Calculated properties

Compound & Symmetry & Functional & Volume at 300 K with vibrations by PBEsol [Å³ per atom] \\
\hline
Zr$_2$PN & #194 & PBEsol, at 300 K with vibrations & 14.88 \\
Y$_3$PaC$_2$H$_4$ & #164 & PBEsol, at 300 K with vibrations & 13.53 \\
TiMoP & P-62m & PBEsol, at 300 K with vibrations & 14.10 \\
Ca2OsH6 & Fm-3m & PBEsol, at 300 K with vibrations & 10.52 \\